compound & space group & system & theory & remark & result \\
\hline
MgZnO2 & Pmc21 & Re on Mg's site, an ordered alloy & DD-RSH-CAM & spin-orbit coupling matters here, and is left out; less sure for a partly filled d or f shell; the host's gap may be too wide & (+/0) level relative to the valence band maximum 4.81 eV; donor ionization energy (+/0) 0.92 eV; acceptor ionization energy (0/-) 5.61 eV; (0/-) level's depth below the conduction band minimum 0.12 eV \\
alpha-Al2O3 & R-3c & interstitial Ta, net spin 0 μB at charge +3 and 1 μB at charge +2, in a metastable form at charge +2 & r²SCAN & one charge is never the lowest (negative U); it has rearranged away from the named sites; this method missed its lab check & (3+/2+) level relative to the valence band maximum 4.66 eV; (3+/2+) level's depth below the conduction band minimum 2.49 eV \\
ordered In$_{0.25}$Al$_{0.75}$As & P$\bar{4}$3m, No. 215 & Na at an interstitial site, an ordered alloy & DD-RSH-CAM + a hydrogenic model with r2SCAN's band mass & a lower state may be missing; this method missed its lab check & (+/0) level relative to the valence band maximum 2.20 eV; donor ionization energy (+/0) 0.06 eV \\
Ni on W's site beside an adatom of H in free-standing monolayer 2H-WSe2 & - & - & r2SCAN+rVV10+SOC & such values missed their lab check & (-/2-) level relative to the valence band maximum 1.94 eV; (-/2-) level's depth below the conduction band minimum -0.53 eV; CTL (-1/-2) w.r.t. vacuum -3.15 eV \\